{"formula": "Ca2Ag3USe6", "sg": "C2/m, monoclinic", "xc": "r2SCAN+rVV10", "V_zz(Ca) [×10²¹ V/m²]": 0.96, "electric field gradient asymmetry η at the calcium nucleus": 0.52, "magnitude of C_Q(Ca) [MHz]": 0.944, "highest pure quadrupole resonance frequency of calcium [MHz]": 0.197}
{"formula": "NaIn3I8", "sg": "C2/m, monoclinic", "xc": "r2SCAN+rVV10", "V_zz(Na) [×10²¹ V/m²]": -0.27, "electric field gradient asymmetry η at the sodium nucleus": 0.45, "magnitude of C_Q(Na) [MHz]": 0.678, "highest pure quadrupole resonance frequency of sodium [MHz]": 0.350}
{"formula": "Sc2VGaC", "sg": "P4/mmm, tetragonal", "xc": "r²SCAN", "V_zz(C) [×10²¹ V/m²]": -1.59, "electric field gradient asymmetry η at the carbon nucleus": 0.00}
{"formula": "AcMgH5", "sg": "Cmcm, orthorhombic", "xc": "r²SCAN", "V_zz(Ac) [×10²¹ V/m²]": -15.8, "electric field gradient asymmetry η at the actinium nucleus": 0.52, "V_zz(Mg) [×10²¹ V/m²]": 0.91, "electric field gradient asymmetry η at the magnesium nucleus": 0.89, "magnitude of C_Q(Mg) [MHz]": 4.36, "highest pure quadrupole resonance frequency of magnesium [MHz]": 1.18}
{"formula": "CsHgCl2", "sg": "I4/mmm, tetragonal", "xc": "r2SCAN+rVV10", "V_zz(Cs) [×10²¹ V/m²]": -4.20, "electric field gradient asymmetry η at the cesium nucleus": 0.65, "magnitude of C_Q(Cs) [MHz]": 0.349, "highest pure quadrupole resonance frequency of cesium [MHz]": 0.071, "V_zz(Cl) [×10²¹ V/m²]": 12.3, "electric field gradient asymmetry η at the chlorine nucleus": 0.14}
{"formula": "YRhNpO6", "sg": "P-31c, trigonal", "xc": "r2SCAN+U", "V_zz(Y) [×10²¹ V/m²]": -4.62, "electric field gradient asymmetry η at the yttrium nucleus": 0.00, "V_zz(Rh) [×10²¹ V/m²]": -3.84, "electric field gradient asymmetry η at the rhodium nucleus": 0.00, "V_zz(O) [×10²¹ V/m²]": 7.19, "electric field gradient asymmetry η at the oxygen nucleus": 0.71}
{"formula": "Rb3MnSc2Se6", "sg": "C2/m, monoclinic", "xc": "r2SCAN+rVV10", "V_zz(Mn) [×10²¹ V/m²]": -1.56, "electric field gradient asymmetry η at the manganese nucleus": 0.11, "magnitude of C_Q(Mn) [MHz]": 12.5, "highest pure quadrupole resonance frequency of manganese [MHz]": 3.73, "V_zz(Sc) [×10²¹ V/m²]": 1.93, "electric field gradient asymmetry η at the scandium nucleus": 0.29}
{"formula": "Sc3Cu2Zn4", "sg": "C2/m", "xc": "r²SCAN", "V_zz(Cu) [×10²¹ V/m²]": 6.35, "electric field gradient asymmetry η at the copper nucleus": 0.20, "magnitude of C_Q(Cu) [MHz]": 33.8, "highest pure quadrupole resonance frequency of copper [MHz]": 17.0}
{"formula": "Sc2Zn7", "sg": "Cmcm, orthorhombic", "xc": "r²SCAN", "V_zz(Sc) [×10²¹ V/m²]": -1.01, "electric field gradient asymmetry η at the scandium nucleus": 0.15, "magnitude of C_Q(Sc) [MHz]": 5.38, "highest pure quadrupole resonance frequency of scandium [MHz]": 1.15}
{"formula": "Cr(C3H6O)2(SCN)2", "sg": "P-1", "xc": "r2SCAN+rVV10", "V_zz(N) [×10²¹ V/m²]": -2.42, "electric field gradient asymmetry η at the nitrogen nucleus": 0.18, "magnitude of C_Q(N) [MHz]": 1.19, "highest pure quadrupole resonance frequency of nitrogen [MHz]": 0.948, "V_zz(Cr) [×10²¹ V/m²]": 3.57, "electric field gradient asymmetry η at the chromium nucleus": 0.67}
{"formula": "C16H12F3N3O3S", "sg": "P-1, triclinic", "xc": "r2SCAN+rVV10", "V_zz(S) [×10²¹ V/m²]": 3.23, "electric field gradient asymmetry η at the sulfur nucleus": 0.16, "magnitude of C_Q(S) [MHz]": 5.42, "highest pure quadrupole resonance frequency of sulfur [MHz]": 2.72}
{"formula": "CaFeB4", "sg": "Cmmm, orthorhombic", "xc": "r²SCAN", "V_zz(Ca) [×10²¹ V/m²]": 0.73, "electric field gradient asymmetry η at the calcium nucleus": 0.33, "magnitude of C_Q(Ca) [MHz]": 0.722, "highest pure quadrupole resonance frequency of calcium [MHz]": 0.153, "V_zz(Fe) [×10²¹ V/m²]": 4.46, "electric field gradient asymmetry η at the iron nucleus": 0.95}
{"formula": "Ba2Au3Al4Ge", "sg": "P-4m2", "xc": "r²SCAN", "V_zz(Ba) [×10²¹ V/m²]": -4.20, "electric field gradient asymmetry η at the barium nucleus": 0.92, "magnitude of C_Q(Ba) [MHz]": 24.0, "highest pure quadrupole resonance frequency of barium [MHz]": 13.6, "V_zz(Ge) [×10²¹ V/m²]": -12.1, "electric field gradient asymmetry η at the germanium nucleus": 0.00}
{"formula": "AcBiV2O8", "sg": "I-4m2, tetragonal", "xc": "r²SCAN", "V_zz(Bi) [×10²¹ V/m²]": 4.07, "electric field gradient asymmetry η at the bismuth nucleus": 0.00, "magnitude of C_Q(Bi) [MHz]": 41.5, "highest pure quadrupole resonance frequency of bismuth [MHz]": 6.92, "V_zz(Ac) [×10²¹ V/m²]": 4.84, "electric field gradient asymmetry η at the actinium nucleus": 0.00}
{"formula": "ScGa5", "sg": "Cmmm", "xc": "r²SCAN", "V_zz(Sc) [×10²¹ V/m²]": 0.71, "electric field gradient asymmetry η at the scandium nucleus": 0.13, "magnitude of C_Q(Sc) [MHz]": 3.77, "highest pure quadrupole resonance frequency of scandium [MHz]": 0.807}
{"formula": "DyCoSn", "sg": "Pnma, orthorhombic", "xc": "r²SCAN", "V_zz(Co) [×10²¹ V/m²]": 3.83, "electric field gradient asymmetry η at the cobalt nucleus": 0.31, "magnitude of C_Q(Co) [MHz]": 38.9, "highest pure quadrupole resonance frequency of cobalt [MHz]": 8.26, "V_zz(Sn) [×10²¹ V/m²]": 5.30, "electric field gradient asymmetry η at the tin nucleus": 0.61}